Formula  Space group  Case  Functional  Result
Ta2AlC MAX phase  P63/mmc  at 5 GPa  HSE06  density of states within about 0.2 eV of the Fermi level 0.270 states/eV per atom
BaLa2MgS5  No. 140  -  PET-OMat-S (machine-learned potential)  elastic constant C44 26.59 GPa; Poisson's ratio (Hill average) 0.282; longitudinal speed of sound in a polycrystal 4.587 km/s; transverse speed of sound in a polycrystal 2.526 km/s; elastic Debye temperature 286.1 K
Tl2NaSmCl6  No. 225  -  r²SCAN  magnetic moment 0.50 μB/atom
C6H6FNO  No. 4  -  rVV10  density 1.384 g/cm³; mean distance to the nearest neighbour 1.153 Å; lattice constant a 3.956 Å; lattice constant b 7.582 Å; lattice constant c 10.29 Å; β of the conventional cell 98.90 °